First-principles data

formula & space group & method & result \\
\hline
Ga(NO2)(NO3)4 & I-4 & r2SCAN+rVV10 & electron effective mass along the c axis 41 m₀ \\
SiSb$_{2}$ & Pbam & r2SCAN+rVV10 & electron effective mass along the c axis 0.35 m₀; electron mass parallel to the a-axis 0.39 m₀; electron effective mass along [010] 0.43 m₀ \\
K$_{3}$LaCe$_{2}$S$_{6}$ & C2/m & r2SCAN+rVV10 & electron effective mass along a direction 2° from the reciprocal axis c* 2.2 m₀; electron effective mass along a direction 2° from [100] 3.5 m₀; electron effective mass along [010] 3.6 m₀ \\
C$_{20}$H$_{10}$Br$_{2}$N$_{2}$ & C2/c & r2SCAN+rVV10 & electron effective mass along a direction 7° from the reciprocal axis c* 2.0 m₀; electron effective mass along a direction 7° from [100] 2.5 m₀ \\
Cu2GaCl6 & P-1 & r2SCAN+rVV10 & electron m* at 7° relative to the c axis 3.9 m₀; electron effective mass along a direction 27° from [100] 22 m₀ \\
TlAg2AsS4 & I222 & r2SCAN meta-GGA & electron effective mass along the c axis 0.68 m₀; electron effective mass along [010] 1.5 m₀; electron mass parallel to the a-axis 2.0 m₀ \\
SnTcBr$_{6}$ & C2/m & r2SCAN+rVV10 & electron m* at 7° relative to the c axis 0.96 m₀; electron effective mass m* along a direction tilted 7° from the reciprocal axis a* 2.1 m₀; electron effective mass along [010] 8.9 m₀ \\
KBr·H$_{2}$O & Pmma & r2SCAN+rVV10 & electron effective mass along the c axis 0.43 m₀; electron mass parallel to the a-axis 0.46 m₀; electron effective mass along [010] 0.48 m₀ \\
Cs$_{2}$BeO$_{2}$ & P2$_{1}$/c & r2SCAN meta-GGA & electron effective mass m* along a direction tilted 11° from the reciprocal axis a* 0.39 m₀; electron m* at 11° relative to the c axis 0.44 m₀; electron effective mass along [010] 0.45 m₀ \\
LiTlOsBr$_{6}$ & P$\bar{3}$1c & r2SCAN+rVV10 & electron mass m* in the basal (ab) plane 14 m₀; electron effective mass along the c axis 39 m₀ \\
CuPCl & R-3m & r2SCAN+rVV10 & electron mass m* in the basal (ab) plane 0.24 m₀; electron effective mass along the c axis 23 m₀ \\
Rb$_{2}$BaPaSe$_{4}$ & P2/m & r2SCAN+rVV10 & electron effective mass along [010] 2.9 m₀; electron effective mass m* along a direction tilted 17° from the reciprocal axis a* 25 m₀ \\